[r²SCAN+U+rVV10] CsKCoCl4 (space group P21/m): DOS effective mass md* of the conduction band = 17 m_0, electron effective density of states (Nc) at 300 K = 1.8e+21 cm⁻³, separation between the lowest conduction band and the next one of the same spin = 0.02 eV, hole effective mass = 12 m_0, hole DOS effective mass = 11 m_0, Nv at 300 K = 9.2e+20 cm⁻³